DFT results

formula; space group; system; functional; remark; result
Zn-Al compound Zn₂Al; I4/mmm; (105) surface plane, slab: large; BEEF-vdW, on RPBE's structures; relaxed again to a volume 8% larger than its try's; "adsorption energy of Cl by BEEF-vdW -1.56 eV; adsorption energy of OH by BEEF-vdW -1.28 eV; adsorption energy of Cl less that of OH by BEEF-vdW -0.28 eV"
palladium titanium telluride (PdTi₄Te₈); C2/m; (001) surface plane; BEEF-vdW, on RPBE's structures; -; adsorption energy of Cl by BEEF-vdW -0.25 eV
Ni4Al3Si; R-3m; (11-20) surface, slab: large; BEEF-vdW, on RPBE's structures; -; "adsorption energy of Cl by BEEF-vdW -0.97 eV; adsorption energy of OH by BEEF-vdW -0.70 eV; adsorption energy of Cl less that of OH by BEEF-vdW -0.27 eV"